Calculated properties

crystal; symmetry; system; functional; remark; result
wurtzite GaN; P63mc; F on N's site next to S on N's site, in its lowest form at each charge; DD-r2SCAN; "the pair may not be bound; its two charges lie on unlike sites or axes; not checked against measurements"; "(3+/+) defect level above the top of the valence band 2.06 eV; dε(+3/+1)/dP, referenced to the VBM -6 meV/GPa; d[EC − ε(+3/+1)]/dP 44 meV/GPa"
monoclinic ZrO2; P21/c; interstitial N, net spin 1 μB at charge -2 and 0 μB at charge -3; r2SCAN; "one charge is never the lowest (negative U); this method missed its lab check"; "(2−/3−) defect level above the top of the valence band 2.20 eV; (2−/3−) defect level below the bottom of the conduction band 1.96 eV"
diamond cubic Si; Fd-3m; Pt on Si's site next to Te on Si's site, net spin 0 μB at charge +2 and 1 μB at charge +1; r2SCAN; this method missed its lab check; "(2+/+) defect level above the top of the valence band 0.09 eV; (2+/+) defect level below the bottom of the conduction band 0.69 eV"
4H-SiC; -; pair made of Mg substituting for Si and the H interstitial, Si_k site, net magnetic moment 1 μB when the charge is 0 and 0 μB when it is -1; HSE06; -; "(0/−) defect level above the top of the valence band 0.65 eV; (0/−) defect level below the bottom of the conduction band 2.49 eV"
MgZn3Se4; P-43m; Rh on Mg's site, an ordered alloy; DD-RSH-CAM; less sure for a partly filled d or f shell; "(+/0) defect level above the top of the valence band 0.43 eV; (+/0) defect level below the bottom of the conduction band 2.95 eV; (0/−) defect level above the top of the valence band 2.48 eV; (0/−) defect level below the bottom of the conduction band 0.90 eV"
argutite (GeO2); -; Ru substituting for Ge; r2SCAN with HSE06 band edges; "less sure for a partly filled d or f shell; the host's gap may be too narrow"; "(2+/+) defect level above the top of the valence band 0.40 eV; (2+/+) defect level below the bottom of the conduction band 3.36 eV; (+/0) defect level above the top of the valence band 1.28 eV; (+/0) defect level below the bottom of the conduction band 2.47 eV; (0/−) defect level above the top of the valence band 3.24 eV; (0/−) defect level below the bottom of the conduction band 0.52 eV"
Si2CN4; Aea2; Ta on Si's site; G₀W₀@r2SCAN + r2SCAN relaxation energies; "spin-orbit coupling matters here, and is left out; less sure for a partly filled d or f shell; the carriers may be the host's own; a charge may not be stable; the host's gap may be too narrow; not converged with the cell's size; not checked against measurements"; (−/2−) defect level above the top of the valence band 5.43 eV
tetragonal Al2SbAs; P-4m2, no. 115; O interstitial, atomically ordered alloy; HSE06; "not converged with the cell's size; a lower state may be missing; spin-orbit coupling matters here, and is left out; a charge may not be stable; this method missed its lab check"; "(+/0) defect level above the top of the valence band 0.18 eV; (+/0) defect level below the bottom of the conduction band 1.16 eV; (0/−) defect level above the top of the valence band 0.34 eV; (0/−) defect level below the bottom of the conduction band 1.00 eV"